Calculated properties

EAM (force field) predicts that TiNiAl<sub>2</sub> (space group P3m1) has a wavenumber of the lowest-lying optical phonon at the Brillouin zone centre (negative if imaginary) of 77.64 cm-1.

DFT-PBEsol gives VCuAl (space group P4/nmm) a wavenumber of the lowest-lying optical phonon at the Brillouin zone centre (negative if imaginary) of 139.4 cm-1.

EAM (force field) gives Au<sub>5</sub>Cu<sub>4</sub> (space group I4/mmm) (remark: doubtful: it relaxed to a cell whose proportions differ from the given one's by over 8%) a wavenumber of the lowest-lying optical phonon at the Brillouin zone centre (negative if imaginary) of 70.43 cm-1.

PET-OMAD-S (machine-learned potential) predicts that Ir2Sn3 (space group C2/c) has a wavenumber of the lowest-lying optical phonon at the Brillouin zone centre (negative if imaginary) of 60.49 cm-1.